Computed values

Calculations on polar orthorhombic (Pca21) Hf0.5Zr0.5O2 with Al on 6.25% of the cation sites, Ti on 3.12% of the cation sites and compensating vacancies on 1.56% of the O sites (stress-free, one quasi-random Zr15Hf14Al2TiO63 cell, single domain, axis 1 the long one and 3 along the polarization as counted from fluorite) with r2SCAN+rVV10 yield an e33 (clamped-ion) of 0.56 C m⁻², an ionic contribution to the piezoelectric coefficient e33 of -2.23 C m⁻² and an elastic stiffness coefficient C33, clamped-ion contribution of 448 GPa. With HSE06, we obtain for N on Si's site with added H near the interface of nitrided SiO2 on 4H-SiC(11-20) (2.3 Å into the 4H-SiC from interface 1) (remark: one site in one model; the passivant doesn't stay bonded at the defect; includes a wider rearrangement of the stack; its depth differs with its charge; this method missed its lab check) a (+2/0) charge transition level above the VBM of 4H-SiC of 0.96 eV. Calculations on the Cu interstitial paired with C at the O position in alpha-aluminum oxide (in its lowest form at each charge) with DD-r2SCAN (remark: the spin is unsure; the supercell may bias an open shell's anisotropy; not checked against measurements) yield a ∂E^f/∂ε_biax, (001) plane, tensile ε > 0, q = +1, EF = VBM of -135 meV/%, a strain derivative of the defect formation energy for uniaxial stress along [100] (tensile strain positive), charge state +1, EF at the VBM, minimum over defect orientations of -53 meV/% and a maximum strain derivative of the defect formation energy over orientations, uniaxial tension along [100], charge state +1, Fermi level at the VBM of -37 meV/%. With optB88-vdW//rev-vdW-DF2, we obtain for the reaction Ru(dmbd)(CO)3* → Ru(dmbd)(CO)2* + CO* on Al-terminated RuAl(100) precovered with 4.3 C2H5 per nm² (1.61 nm² cell, dmbd: 2,3-dimethylbutadiene) (remark: the same calculation in rev-vdW-DF2 missed its lab check on clean surfaces' barriers; the saddle has no imaginary mode on a rigid slab; it binds differently on the clean surface) a ΔETS relative to the clean surface (gas-phase reference for both) of 1.01 eV. Calculations on Cr on B's site in cubic BAs (F-43m) (in its lowest form at each charge) with HSE06 (remark: not checked against measurements) yield a P_min (q = 0), lowest principal value of the elastic dipole tensor Pij (P > 0 for expansion) of 9.7 eV, a median of the three elastic dipole tensor eigenvalues for the defect with charge 0 (positive when the crystal tends to expand) of 10.8 eV and a highest principal component of the elastic dipole tensor, P_max (charge state 0, positive for expansion of the host) of 23.3 eV. With HSE06 on r2SCAN geometries, we obtain for an O atom (bonded to 1 In and 2 Ga; 3.44 Å from the defect) at interstitial H (charge -1; as a hydroxyl; nearest metals Ga at 2.5 Å, Ga at 2.7 Å, In at 2.7 Å, In at 2.7 Å and Zn at 2.8 Å) in amorphous In-Ga-Zn oxide (In:Ga:Zn = 1:4:1) (remark: such values missed their lab check; a learned potential made the glass; metals trap two of the electrons, and in HSE06 such forms are almost never as stable as charge +1; includes a lasting rearrangement of the glass) a C_Q(¹⁷O) of 4.44 MHz. Calculations on an ordered monolayer of the thiol C18H38S (R-SH → RS* + H*, R = octadecyl, H* on a surface anion) on clean rutile GeO2(110) (4.2 molecules per nm², 3 per cell) with optB88-vdW on rev-vdW-DF2 geometries (remark: not checked against measurements; sensitive to the slab's thickness; not every molecule is bonded to the surface; protons moved, so the layer isn't quite the equation's product) yield a reaction energy per molecule relative to the uncoated surface and gas-phase molecules (negative = favorable) of -3.18 eV. With HSE06 on r2SCAN+rVV10 geometries, we obtain for polar orthorhombic (Pca21) Hf0.5Zr0.5O2 with Al on 3.12% of the cation sites, Sc on 3.12% of the cation sites and compensating vacancies on 1.56% of the O sites (stress-free, one quasi-random Hf15Zr15AlScO63 cell, uniform polarization reversal with oxygen crossing the cation planes, through Pbcm) (remark: not checked against measurements) a barrier height for polarization switching of 165.6 meV per formula unit. Calculations on an F atom (bonded to C, and to Ti of the surface; one of 2 alike) of intact adsorbed CF2 on bare TiN(100) (coverage 0.86 per nm²) with r2SCAN+rVV10 yield a F-C bond distance of 1.45 Å, an interatomic distance of the F-Ti bond (adsorbate to substrate) of 2.41 Å and a height relative to the topmost heavy atom of the surface before adsorption of 2.0 Å. Calculations on a Ga atom (bonded to 5 O; 3.12 Å from the defect) at interstitial H (charge -1; as H on metal; nearest metals Ga at 1.5 Å, Ga at 2.6 Å, Ga at 2.7 Å, In at 2.8 Å and Ga at 3.1 Å) in amorphous indium-gallium oxide (1:5 In:Ga) with r2SCAN (remark: such values missed their lab check; a learned potential made the glass; usually not the lowest form at this charge; includes a lasting rearrangement of the glass) yield a ⁷¹Ga QCC (C_Q) of -13.6 MHz and an asymmetry ηQ of the quadrupole coupling tensor of 0.60. Calculations on Sr at the Hf position in m-hafnia (charge -1, spin 1/2, about C1 symmetry, nucleus: Hf with 7 O at 2.04 to 2.21 Å, 3.09 Å from the atom with the most spin) with HSE06 (remark: this charge is never the stable one; the isotropic part lacks core polarization) yield an A_iso(¹⁷⁷Hf) of -6.68 MHz and an axial part (A∥ − A_iso)/2 of the ¹⁷⁷Hf hyperfine tensor of -0.29 MHz. With r2SCAN ΔSCF on HSE06 geometries, we obtain for a Si atom (bonded to 1 H at 1.55 Å, 1 O at 1.73 Å and 3 Si at 2.41 to 2.46 Å; bonded to the added H; 0.6 Å into the Si from the interface) at interstitial H (charge -1; 0.3 Å into the Si from the interface) in a stack of SiO2/Si(110) (remark: atoms' shifts narrowly missed their lab check; one small model of the interface; the frozen core made Si's shifts 12% too large in test molecules) a Si 2p core-level shift relative to the mean binding energy inside defect-free Si of 0.18 eV. With HSE06 ΔSCF on r2SCAN geometries, we obtain for a Ga atom (neighbours O at 1.84, 1.86, 1.86 and 1.89 Å; nearest metal Ga at 3.02 Å) in amorphous indium-gallium oxide (2:1 In:Ga) (defect-free, quenched sample 8) (remark: not checked against measurements; a learned potential made the glass) a core-electron binding energy shift ΔCEBE of Ga 2p from the Ga mean in the defect-free film of 0.15 eV. With ωB97M-V/SMD//B3LYP-D4, we obtain for the aqueous cleavage of the Si-N bond of Si(NH2)F2-N(SiH3)2 (a cluster model of silicon nitride) by HF with H3PO4 (3 further explicit waters, etchant at 1 mol/L, its parts already together, associative path) (remark: this method missed its lab check; a structure keeps a stray imaginary mode) a relative free energy at 25 °C of the adduct formed as the second intermediate, with the sum of the isolated reactants set to zero of -44.3 kJ/mol. With r2SCAN+rVV10, we obtain for a C atom (in C8H26HfN4; bonded to 3 H and N; C-N 1.46 Å) of reacted Hf(NMe2)4 (turned into C8H26HfN4 (with H2 from the slab, on O)) on a-Ta2O5 with OH coverage of 4.7 nm⁻² (coverage 0.79 per nm²) (remark: one small patch, and a learned potential made the glass; the surface is metastable, as it has a lower form; other products may be lower) a smallest bond length d(C–H) of 1.09 Å, a maximum bond distance r_max(C–H) of 1.10 Å and a height relative to the topmost heavy atom of the surface before adsorption of -1.2 Å. Calculations on a Cu atom (in C5H7CuO2; bonded to 2 O, and to 2 Si of the surface) of the adsorbed product of the step Si-H* + Cu(acac)2 → Si-Cu(acac)* + Hacac on hydrogen-passivated Si(100)-2×1 surface with a single H on every dimer atom (coverage 0.85 per nm²) with HSE06 ΔSCF on r2SCAN+rVV10 geometries (remark: its lab check passed, but had no case like this; its calibration, in a metal, may not carry over; the product may have lower forms; less sure for a transition metal in a compound) yield a Cu 2p3/2 core ionization energy (relative to the vacuum level of the surface with no adsorbate, calibrated using one experimental peak) of 937.40 eV.